| formula | symmetry | system | method | result |
|---|---|---|---|---|
| Co2PtPdCu2 | P-4m2 | - | GGA-PBEsol | density of states within about 0.4 eV of the Fermi level 1.339 states/eV per atom; spin polarisation near the Fermi level -79.09 %; largest spin moment on one atom 1.926 μB |
| HfVSe$_4$ | P$\bar{3}$m1, no. 164 | 2 + 2 superlattice | r²SCAN+D3(BJ) | density of states within about 0.4 eV of the Fermi level 0.400 states/eV per atom; spin polarisation near the Fermi level 73.99 %; largest spin moment on one atom 1.467 μB |
| InAu$_2$Sb | Amm2, no. 38 | - | DFT-LDA | density of states within about 0.4 eV of the Fermi level 0.391 states/eV per atom |
| In$_2$Cu$_5$Ir$_5$ | P2/m, no. 10 | 1 + 1 superlattice | r²SCAN | density of states within about 0.4 eV of the Fermi level 1.050 states/eV per atom |
| HfV$_3$ | P4/nmm, no. 129 | - | r²SCAN+D3(BJ) | density of states within about 0.4 eV of the Fermi level 1.439 states/eV per atom |
| Pt$_{10}$SnPb | Pmmm, no. 47 | 1 + 1 superlattice | GGA-PBEsol | density of states within about 0.4 eV of the Fermi level 0.836 states/eV per atom |
| IrPtAl$_2$ | P$\bar{3}$m1, no. 164 | 3 + 3 superlattice | GGA-PBEsol | density of states within about 0.4 eV of the Fermi level 0.321 states/eV per atom |
| Hf$_4$AgHgN$_2$ | P$\bar{3}$m1, no. 164 | 2 + 2 superlattice | OFR2 | density of states within about 0.4 eV of the Fermi level 0.430 states/eV per atom |
| Mg2Pd3Au3 | P21/m | 2 + 2 superlattice | GGA-PBEsol | density of states within about 0.4 eV of the Fermi level 0.387 states/eV per atom |
| PdPtSi | P6$_3$mc, no. 186 | - | r²SCAN | density of states within about 0.4 eV of the Fermi level 0.286 states/eV per atom |
| NbPtSi | Pnma, no. 62 | - | GGA-PBEsol | density of states within about 0.4 eV of the Fermi level 0.581 states/eV per atom |
| MgHfZr | P2/m, no. 10 | 1 + 1 superlattice | HSE | density of states within about 0.4 eV of the Fermi level 0.452 states/eV per atom |
| LaPdAl$_2$ | Cmcm, no. 63 | - | r²SCAN | density of states within about 0.4 eV of the Fermi level 0.715 states/eV per atom |
| Co$_4$Fe | R$\bar{3}$m, no. 166 | - | HSE | density of states within about 0.4 eV of the Fermi level 0.452 states/eV per atom; spin polarisation near the Fermi level -56.72 %; largest spin moment on one atom 3.082 μB |
| ordered Ta$_{0.5}$Nb$_{0.5}$Co$_2$ | F$\bar{4}$3m, no. 216 | 1 + 1 superlattice | GGA-PBEsol | density of states within about 0.4 eV of the Fermi level 1.463 states/eV per atom |
| ordered Hf$_{0.25}$Zr$_{0.25}$Ti$_{0.5}$Se$_{0.5}$Te$_{1.5}$ | Pm, no. 6 | 1 + 1 superlattice | HSE06+D3(BJ) | density of states within about 0.4 eV of the Fermi level 0.224 states/eV per atom |
| MnFe | Cmcm, no. 63 | - | GGA-PBEsol | density of states within about 0.4 eV of the Fermi level 1.348 states/eV per atom |
| A15 Ta$_3$Au | - | - | LDA+SOC | density of states within about 0.4 eV of the Fermi level 1.073 states/eV per atom |
| PdCuTe4 | P2/m | - | TASK | density of states within about 0.4 eV of the Fermi level 0.475 states/eV per atom |
| TiPd$_2$ | I4/mmm, no. 139 | - | optPBE-vdW | density of states within about 0.4 eV of the Fermi level 0.666 states/eV per atom |
| Y$_3$AsTe$_2$ | P$\bar{3}$m1, no. 164 | - | DFT-LDA | density of states within about 0.4 eV of the Fermi level 0.491 states/eV per atom |
| LiCu$_4$In | F$\bar{4}$3m, no. 216 | - | r²SCAN | density of states within about 0.4 eV of the Fermi level 0.413 states/eV per atom |
| NbAlCo$_4$ | F$\bar{4}$3m, no. 216 | 1 + 1 superlattice | DFT-LDA | density of states within about 0.4 eV of the Fermi level 1.237 states/eV per atom |
| CoSnPb | P4/nbm, no. 125 | 2 + 2 superlattice | HISS | density of states within about 0.4 eV of the Fermi level 0.386 states/eV per atom |
| PtAuNiGa | P4/nmm | 1 + 1 superlattice | rMGGAC | density of states within about 0.4 eV of the Fermi level 0.671 states/eV per atom |
| Co3Ru3Al5Ge | Cmmm | 2 + 2 superlattice | GGA-PBEsol | density of states within about 0.4 eV of the Fermi level 0.582 states/eV per atom; spin polarisation near the Fermi level 1.12 %; largest spin moment on one atom 0.087 μB |
| Cu$_6$TiIn | Pmm2, no. 25 | 1 + 1 superlattice | r²SCAN+SOC | density of states within about 0.4 eV of the Fermi level 0.478 states/eV per atom |
| IrGa$_2$ | C2/m, no. 12 | - | r²SCAN | density of states within about 0.4 eV of the Fermi level 0.242 states/eV per atom |
| B1 NbC | - | - | WC | density of states within about 0.4 eV of the Fermi level 0.370 states/eV per atom |
| TiSnS$_4$ | C2/m, no. 12 | - | DFT-LDA | density of states within about 0.4 eV of the Fermi level 0.262 states/eV per atom |
| Nb2V2Pt | P2/c | 2 + 2 superlattice | OFR2 | density of states within about 0.4 eV of the Fermi level 1.099 states/eV per atom |
| Mo4AlRuN2 | P-6m2 | 1 + 1 superlattice | PBEsol+SOC | density of states within about 0.4 eV of the Fermi level 0.693 states/eV per atom |